First-principles data

4H-silicon carbide, Ga_Si-Ga_Si complex, 4H polytype, charge 0, on the Si site with 4 C at 1.89 to 1.90 Å / r2SCAN (remark: such values missed their lab check; the ground state's spin is unsure) / initial-state C 1s binding-energy shift from the perfect crystal (one atom 1.3 Å from the defect's centre) 0.21 eV / initial-state C 1s binding-energy shift from the perfect crystal (mean over 4 atoms 2.5 Å from the defect's centre) -0.31 eV / initial-state Si 2p binding-energy shift from the perfect crystal (mean over 2 atoms 2.7 Å from the defect's centre) -0.26 eV / initial-state C 1s binding-energy shift from the perfect crystal (one atom 3.4 Å from the defect's centre, the lower in value of 2 sorts there) 0.03 eV / initial-state C 1s binding-energy shift from the perfect crystal (one atom 3.4 Å from the defect's centre, the higher in value of 2 sorts there) 0.30 eV / initial-state Si 2p binding-energy shift from the perfect crystal (mean over 2 atoms 3.4 Å from the defect's centre) -0.17 eV
C in Fd-3m, Al on C's site next to S on C's site, charge -1 / r2SCAN (remark: such values missed their lab check; one k-point can split like atoms by about 0.3 eV) / initial-state C 1s binding-energy shift from the perfect crystal (mean over 2 atoms 3.2 Å from the defect's centre, the 3rd highest in value of 3 sorts there) -0.74 eV / initial-state C 1s binding-energy shift from the perfect crystal (one atom 3.2 Å from the defect's centre, the 2nd highest in value of 3 sorts there) -0.64 eV / initial-state C 1s binding-energy shift from the perfect crystal (one atom 3.2 Å from the defect's centre, the highest in value of 3 sorts there) -0.38 eV / initial-state C 1s binding-energy shift from the perfect crystal (mean over 2 atoms 3.3 Å from the defect's centre) -0.53 eV / initial-state C 1s binding-energy shift from the perfect crystal (one atom 4.1 Å from the defect's centre) -0.82 eV